formula & symmetry & functional & remark & ΔE_f [eV per atom] \\
\hline
Mo₃S₈W & Pmm2, orthorhombic & LDA & doubtful: it includes the strain energy of another functional's geometry & -1.17 \\
GePb₄Sn₅ & Imm2, orthorhombic & PBE & - & 0.16 \\
TiSiC2 & P63mc & r2SCAN & doubtful: it includes the strain energy of another functional's geometry & -0.23 \\
Ag₂AuSn & Pmmn, orthorhombic & r2SCAN & doubtful: it includes the strain energy of another functional's geometry & -0.02 \\